DFT results

At the HSE06 hybrid DFT level, LiAm(CN2)2 (P21/m) shows a computed band gap of 2.17 eV.
At the r2SCAN meta-GGA level, NaBeH3 (P21/c) shows a computed band gap of 5.22 eV.
At the HSE06 hybrid DFT level, Na2UTiN4 (P2/m) shows a computed band gap of 1.73 eV.
At the HSE06 hybrid DFT level, RbCaRu2O8 (P-3m1) shows a computed band gap of 0.00 eV.
At the HSE06 hybrid DFT level, Lu3Au3Sb4 (I-43d) shows a computed band gap of 0.98 eV.
At the r2SCAN meta-GGA level, NdMnSi2 (Cmcm) (remark: 4f levels left out) shows a computed band gap of 0.00 eV.
According to HSE06 hybrid DFT, TlPuTeO6 (C2/m) has a computed band gap of 2.17 eV.
At the HSE06 hybrid DFT level, cubic VFeSb shows a computed band gap of 0.00 eV.